Calculated properties

With r2SCAN, we obtain for Th4Ni2C5 [Pmmm] a current spin polarisation (positive for majority spin) of 0.00 %, a ħω_p (minimum over directions) of 2.28 eV, a largest principal plasma frequency of 3.82 eV, a ρλ figure of merit of 15.2 10⁻¹⁶ Ω m², a minimum ρλ over the transport axes of 11.9 10⁻¹⁶ Ω m² and a resistivity–mean free path product along the least favorable axis of 28.1 10⁻¹⁶ Ω m².

Calculations on In3GaBi4 [P-43m] with r2SCAN+rVV10 yield a current spin polarisation (positive for majority spin) of 0.00 %, an RMS Fermi velocity vF,rms of 5.33 10⁵ m/s, a ħω_p (minimum over directions) of 3.45 eV, a ρλ figure of merit of 24.4 10⁻¹⁶ Ω m², a minimum ρλ over the transport axes of 24.4 10⁻¹⁶ Ω m² and a resistivity–mean free path product along the least favorable axis of 24.4 10⁻¹⁶ Ω m².

Calculations on Hf5N2 [C2/c] with r2SCAN yield a current spin polarisation (positive for majority spin) of 0.00 %, a ħω_p (minimum over directions) of 2.12 eV, a largest principal plasma frequency of 2.35 eV, a ρλ figure of merit of 25.0 10⁻¹⁶ Ω m², a minimum ρλ over the transport axes of 22.1 10⁻¹⁶ Ω m² and a resistivity–mean free path product along the least favorable axis of 27.3 10⁻¹⁶ Ω m².

With r2SCAN+rVV10, we obtain for Bi₃Te₂Se₂ [C2/m] a current spin polarisation (positive for majority spin) of 0.00 %, an RMS Fermi velocity vF,rms of 7.00 10⁵ m/s, a ħω_p (minimum over directions) of 2.36 eV, a ρλ figure of merit of 25.8 10⁻¹⁶ Ω m², a minimum ρλ over the transport axes of 16.3 10⁻¹⁶ Ω m² and a resistivity–mean free path product along the least favorable axis of 52.3 10⁻¹⁶ Ω m².

With r2SCAN, we obtain for Sr2IrGa [Amm2] a current spin polarisation (positive for majority spin) of 0.00 %, a ħω_p (minimum over directions) of 2.00 eV, a largest principal plasma frequency of 3.63 eV, a ρλ figure of merit of 29.7 10⁻¹⁶ Ω m², a minimum ρλ over the transport axes of 22.0 10⁻¹⁶ Ω m² and a resistivity–mean free path product along the least favorable axis of 51.0 10⁻¹⁶ Ω m².

Calculations on Cd₂Tl₃Na₂Te₅ [C2/m] with r2SCAN+rVV10 yield a current spin polarisation (positive for majority spin) of 0.00 %, an RMS Fermi velocity vF,rms of 4.36 10⁵ m/s, a ħω_p (minimum over directions) of 0.44 eV, a ρλ figure of merit of 72.4 10⁻¹⁶ Ω m², a minimum ρλ over the transport axes of 49.6 10⁻¹⁶ Ω m² and a resistivity–mean free path product along the least favorable axis of 773.9 10⁻¹⁶ Ω m².

With r2SCAN, we obtain for Ti4C3N [R-3m] a current spin polarisation (positive for majority spin) of 0.00 %, a ħω_p (minimum over directions) of 3.55 eV, a largest principal plasma frequency of 4.88 eV, a ρλ figure of merit of 17.0 10⁻¹⁶ Ω m², a minimum ρλ over the transport axes of 14.4 10⁻¹⁶ Ω m² and a resistivity–mean free path product along the least favorable axis of 26.8 10⁻¹⁶ Ω m².

Calculations on Sc₂S [R-3m] with r2SCAN yield a current spin polarisation (positive for majority spin) of 0.00 %, a ħω_p (minimum over directions) of 2.85 eV, a largest principal plasma frequency of 2.94 eV, a ρλ figure of merit of 19.6 10⁻¹⁶ Ω m², a minimum ρλ over the transport axes of 18.2 10⁻¹⁶ Ω m² and a resistivity–mean free path product along the least favorable axis of 23.1 10⁻¹⁶ Ω m².

With r2SCAN, we obtain for V₃C [C222₁] a current spin polarisation (positive for majority spin) of 0.00 %, a ħω_p (minimum over directions) of 2.40 eV, a largest principal plasma frequency of 3.29 eV, a ρλ figure of merit of 19.3 10⁻¹⁶ Ω m², a minimum ρλ over the transport axes of 13.9 10⁻¹⁶ Ω m² and a resistivity–mean free path product along the least favorable axis of 24.8 10⁻¹⁶ Ω m².

With r2SCAN, we obtain for Y4Ir7Si6 [Im-3m] a current spin polarisation (positive for majority spin) of 0.00 %, a ħω_p (minimum over directions) of 2.61 eV, a largest principal plasma frequency of 2.61 eV, a ρλ figure of merit of 26.0 10⁻¹⁶ Ω m², a minimum ρλ over the transport axes of 26.0 10⁻¹⁶ Ω m² and a resistivity–mean free path product along the least favorable axis of 26.0 10⁻¹⁶ Ω m².

Calculations on LiZrAs [P4/nmm] with r2SCAN+D4 yield a current spin polarisation (positive for majority spin) of 0.00 %, an RMS Fermi velocity vF,rms of 3.77 10⁵ m/s, a ħω_p,a of 2.75 eV, an unscreened plasma frequency along b of 2.75 eV, an ωp,c of 3.60 eV and a ħω_p (minimum over directions) of 2.75 eV.

With r2SCAN, we obtain for GaNi₄Ge₃ [Pmc2₁] a current spin polarisation (positive for majority spin) of 0.00 %, a ħω_p (minimum over directions) of 2.85 eV, a largest principal plasma frequency of 6.01 eV, a ρλ figure of merit of 13.5 10⁻¹⁶ Ω m², a minimum ρλ over the transport axes of 8.8 10⁻¹⁶ Ω m² and a resistivity–mean free path product along the least favorable axis of 30.5 10⁻¹⁶ Ω m².

With r2SCAN, we obtain for SrCoGa4 [Pmma] a current spin polarisation (positive for majority spin) of 0.00 %, a ħω_p (minimum over directions) of 3.16 eV, a largest principal plasma frequency of 4.13 eV, a ρλ figure of merit of 20.4 10⁻¹⁶ Ω m², a minimum ρλ over the transport axes of 17.1 10⁻¹⁶ Ω m² and a resistivity–mean free path product along the least favorable axis of 26.5 10⁻¹⁶ Ω m².

Calculations on Ti2Sn3 [P4/m] with r2SCAN yield a current spin polarisation (positive for majority spin) of 0.00 %, a ħω_p (minimum over directions) of 1.91 eV, a largest principal plasma frequency of 1.93 eV, a ρλ figure of merit of 27.1 10⁻¹⁶ Ω m², a minimum ρλ over the transport axes of 26.8 10⁻¹⁶ Ω m² and a resistivity–mean free path product along the least favorable axis of 27.9 10⁻¹⁶ Ω m².

Calculations on Pd₂YB₂C [I4/mmm] with r2SCAN yield a current spin polarisation (positive for majority spin) of 0.00 %, a ħω_p (minimum over directions) of 4.89 eV, a largest principal plasma frequency of 5.11 eV, a ρλ figure of merit of 11.1 10⁻¹⁶ Ω m², a minimum ρλ over the transport axes of 10.8 10⁻¹⁶ Ω m² and a resistivity–mean free path product along the least favorable axis of 11.2 10⁻¹⁶ Ω m².

With r2SCAN+rVV10, we obtain for Zn₂PdMg [Fm-3m] a current spin polarisation (positive for majority spin) of 0.00 %, an RMS Fermi velocity vF,rms of 12.45 10⁵ m/s, a ħω_p (minimum over directions) of 8.59 eV, a ρλ figure of merit of 8.4 10⁻¹⁶ Ω m², a minimum ρλ over the transport axes of 8.4 10⁻¹⁶ Ω m² and a resistivity–mean free path product along the least favorable axis of 8.4 10⁻¹⁶ Ω m².

With r2SCAN, we obtain for HfTi2Sb [P42/mmc] a current spin polarisation (positive for majority spin) of 12 %, a ħω_p (minimum over directions) of 3.02 eV, a largest principal plasma frequency of 3.05 eV, a ρλ figure of merit of 16.7 10⁻¹⁶ Ω m², a minimum ρλ over the transport axes of 16.7 10⁻¹⁶ Ω m² and a resistivity–mean free path product along the least favorable axis of 16.8 10⁻¹⁶ Ω m².

Calculations on HfTa3C4 [Pm-3m] with r2SCAN yield a current spin polarisation (positive for majority spin) of 0.00 %, a ħω_p (minimum over directions) of 7.35 eV, a largest principal plasma frequency of 7.35 eV, a ρλ figure of merit of 8.5 10⁻¹⁶ Ω m², a minimum ρλ over the transport axes of 8.5 10⁻¹⁶ Ω m² and a resistivity–mean free path product along the least favorable axis of 8.5 10⁻¹⁶ Ω m².

Calculations on Na6GaGe2 [C2/m] with r2SCAN+rVV10 yield a current spin polarisation (positive for majority spin) of 0.00 %, an RMS Fermi velocity vF,rms of 6.14 10⁵ m/s, a ħω_p (minimum over directions) of 1.63 eV, a ρλ figure of merit of 27.3 10⁻¹⁶ Ω m², a minimum ρλ over the transport axes of 13.7 10⁻¹⁶ Ω m² and a resistivity–mean free path product along the least favorable axis of 95.5 10⁻¹⁶ Ω m².

Calculations on W₂Ti₂C₃ [R-3m] with r2SCAN yield a current spin polarisation (positive for majority spin) of 0.00 %, a ħω_p (minimum over directions) of 3.68 eV, a largest principal plasma frequency of 5.25 eV, a ρλ figure of merit of 12.0 10⁻¹⁶ Ω m², a minimum ρλ over the transport axes of 10.4 10⁻¹⁶ Ω m² and a resistivity–mean free path product along the least favorable axis of 17.4 10⁻¹⁶ Ω m².

With r2SCAN+rVV10, we obtain for Bi₂In₅Te [Cm] a current spin polarisation (positive for majority spin) of 0.00 %, an RMS Fermi velocity vF,rms of 8.62 10⁵ m/s, a ħω_p (minimum over directions) of 4.88 eV, a ρλ figure of merit of 15.5 10⁻¹⁶ Ω m², a minimum ρλ over the transport axes of 12.8 10⁻¹⁶ Ω m² and a resistivity–mean free path product along the least favorable axis of 18.5 10⁻¹⁶ Ω m².

Calculations on TiP [Fm-3m] with r2SCAN yield a current spin polarisation (positive for majority spin) of 0.00 %, a ħω_p (minimum over directions) of 5.80 eV, a largest principal plasma frequency of 5.80 eV, a ρλ figure of merit of 8.5 10⁻¹⁶ Ω m², a minimum ρλ over the transport axes of 8.5 10⁻¹⁶ Ω m² and a resistivity–mean free path product along the least favorable axis of 8.5 10⁻¹⁶ Ω m².

With r2SCAN+rVV10, we obtain for Ta₂TeSe₂ [P2₁/m] a current spin polarisation (positive for majority spin) of 0.00 %, an RMS Fermi velocity vF,rms of 2.44 10⁵ m/s, a ħω_p (minimum over directions) of 1.16 eV, a ρλ figure of merit of 49.5 10⁻¹⁶ Ω m², a minimum ρλ over the transport axes of 28.7 10⁻¹⁶ Ω m² and a resistivity–mean free path product along the least favorable axis of 78.8 10⁻¹⁶ Ω m².

Calculations on InBi₄Se₇ [P-3m1] with r2SCAN+rVV10 yield a current spin polarisation (positive for majority spin) of 0.00 %, an RMS Fermi velocity vF,rms of 1.87 10⁵ m/s, a ħω_p (minimum over directions) of 0.62 eV, a ρλ figure of merit of 43.7 10⁻¹⁶ Ω m², a minimum ρλ over the transport axes of 31.8 10⁻¹⁶ Ω m² and a resistivity–mean free path product along the least favorable axis of 174.5 10⁻¹⁶ Ω m².